Computed values

At the PBE0@PBE level, ordered CdS0.5Se0.5 (space group P-4m2, no. 115) shows a computed band gap of 2.36 eV.
According to PBEsol, B2PN (space group Cm, no. 8) has a computed band gap of 1.02 eV.
Measurements on CdTe (F-43m) find a band gap of 1.5 eV (zinc blende). According to GW (G0W0@PBEsol), zinc-blende CdTe (space group F-43m) has a computed band gap of 1.37 eV.
At the PBE0@PBE level, nitratine (NaNO3) (space group R-3c, no. 167) shows a computed band gap of 6.02 eV.
According to HSE06@PBE, ZnSiN2 (space group R3m, no. 160) ((0001)-plane biaxial strain: +0.75%) has a computed band gap of 2.10 eV.
When In0.5Al0.5P (alloy, F-43m) is measured, the smallest direct gap is 2.61 eV (film, 6e+17 carriers per cm³, p-type cladding layer in laser structure, photoreflectance). According to PBE, ordered In0.5Al0.5P (space group P-4m2, no. 115) (+2.4% (100) biaxial strain, out-of-plane dimension fixed) has a computed band gap of 1.34 eV.
At the PW91 level, ordered Ga0.5Al0.5N (space group P4/mmm, no. 123) (uniaxial ε_[110] = +1.5%, ε⊥ = 0) shows a computed band gap of 0.98 eV.
Experimentally, K (bcc, Im-3m) has a band gap of 0 eV (a metal, no gap). According to LDA, hcp K (space group P63/mmc, no. 194) has a computed band gap of 0.00 eV.
According to HSE06, BaTe3 (space group P-421m, no. 113) (remark: doubtful: the cells may differ in a second way, such as a distortion that only some of them made, so their differences needn't come from the stated change) has a computed band gap of 1.15 eV.
Measurements on unstrained PbSe (cubic, Fm-3m) find a band gap of 0.28 eV (298 K). According to GW (G0W0@PBE), rock salt PbSe ((001)-plane biaxial strain: +0.75%) has a computed band gap of 0.65 eV.
According to HSE06, CdHg3S4 (space group P-43m) has a computed band gap of 0.88 eV.
In experiments on GaAs (zincblende, F-43m) at ambient pressure, the band gap is 1.43 eV. At the PBE0 level, zinc blende GaAs (space group F-43m, no. 216) (P = 3 GPa) shows a computed band gap of 2.27 eV.